We ran r²SCAN molecular dynamics on the recoil ejection of H2O from the surface of HBr-modified a-HfO2 (5.0 HBr per nm² added to the bare surface) (H2O with 1 O-Hf bond to the surface given 4.162 eV of translational energy straight out along the normal, its O starting 3.60 Å under the highest atom, single run in a 1.19 nm² cell at 0 K) (remark: may be off, as the trajectory didn't conserve energy well; a learned potential made the glass) and found that its kinetic energy of the H2O along the normal (at 146.87 fs) is 0.28 eV, its kinetic energy of the H2O along the normal (at 177.6 fs) is 0.25 eV, its kinetic energy of the H2O along the normal (at 207.6 fs) is 0.27 eV and its kinetic energy of the H2O along the normal (at 236.1 fs) is 0.28 eV.